crystal & symmetry & system & functional & remark & result & lab value \\
\hline
rhombohedral C2 Hf2 Ti1 & R-3m & - & HSE06 hybrid DFT & without LO-TO splitting & highest zone-center phonon frequency 635 cm-1 & - \\
hexagonal lanthanum oxide & - & sheared by +3.6% between the [0001] and [11-20] axes & GW (G₀W₀@r²SCAN) & - & calculated smallest direct gap 5.823 eV & La2O3 (C-form, Ia-3): optical gap 5.6 eV (film, onset of strong absorption, UV absorption edge) \\